Within MACE-MPA-0 (machine-learned potential), KO6ScTi2 (Amm2, No. 38) (remark: without LO-TO splitting) is found to have a top zone-centre optical mode of 790 cm^-1. Within PET-OMat-S (machine-learned potential), Ag3Zn (R-3m, No. 166) is found to have a stiffness matrix element C44 of 19.49 GPa, a VRH Poisson's ratio of 0.385, a longitudinal sound velocity v_l (polycrystalline) of 3.509 km s⁻¹, a shear sound speed (polycrystalline) of 1.517 km s⁻¹ and an elastic Debye temperature θ_D of 197.9 K. Within PET-OMat-S (machine-learned potential), ordered NiGe0.25Si0.75 (Pm, No. 6) is found to have a wavenumber of the lowest-lying optical phonon at the Brillouin zone centre (negative if imaginary) of 137.5 cm^-1. Within PBEsol, Mo3Co3Ge2Si (P-6) is found to have a unit cell dimension a of 6.020 angstrom, a lattice constant c of 3.696 angstrom, a calculated density of 9.134 g cm⁻³ and a mean NN distance of 2.379 angstrom.